Task: estimate the vdW-DF-cx result for InB3N4 [Amm2].
Answer: calculated electronic band gap 0.69 eV

Q: What does r2SCAN meta-GGA give for SnGe2Si3N8 [Cc]?
A: The lowest optical phonon frequency at Γ (imaginary shown as negative) is 106.1 cm^-1, the average high-frequency dielectric constant is 4.513 and the directionally averaged long-wavelength refractive index is 2.124.